Calculated properties

ordered AlP₀.₇₅Sb₀.₂₅ [R3m] / PET-MAD-S 1.6 (machine-learned potential) / formation enthalpy: -0.6 eV per atom
NiLaCa₂Sr [P4/mmm] / r2SCAN / formation enthalpy: -0.1 eV per atom
Li₅PS [P4/mmm] / r2SCAN / formation enthalpy: -1.1 eV per atom
MgAg₂GeS₂Se₂ [Fmm2] / PBEsol / formation enthalpy: -0.5 eV per atom
Ta2BeCo3 [R-3m] / PBEsol / formation enthalpy: -0.3 eV per atom
VLiNaKSe₄ [I4̄] / HSE06 / formation enthalpy: -1.1 eV per atom
PdAl2 [P-62m] / AM05 / formation enthalpy: -0.6 eV per atom
TaCa₂NaO₅ [Immm] / HSE06 / formation enthalpy: -2.8 eV per atom